Calculated properties

Formula, Space group, Method, Remark, Largest atom-resolved magnetic moment [μ_B], μ_0M_s [T], FM stabilisation energy against the most favourable competing order [meV per magnetic atom]
Zn3Ni36RhO40, P-1, hybrid DFT (HSE06), the magnetic order is undecided, 1.69, 0.11, -96
CrSiSe3, R-3, r2SCAN+rVV10, -, 2.92, 0.00, -4